Simulation summary

Crystal  Symmetry  System  Functional  Remark  Total spin moment m_s of the cell [Bohr magnetons]  Largest local magnetic moment (spin contribution) [Bohr magnetons]
monoclinic BaSr2CaSe4  P2/m  point defect Sb_{Se} (next to 2 Ba, 1 Ca and 3 Sr), 1 in 16  hybrid DFT (HSE06)  -  1  0.526
PdSeO3  -  point defect Va_{Se}^× in a sheet, 40-atom cell  MS-PBEl  -  2  0.472
orthorhombic ordered InCl0.25I0.75  Cmmm  point defect Cd_{In} (next to 1 Cl and 5 I), 1 in 16  hybrid DFT (HSE06)  -  1  0.349
rhombohedral LiLa2FeO6  R-3  point defect Y_{La}, 1 in 8  DFT-PBEsol  not the ground state  12  2.226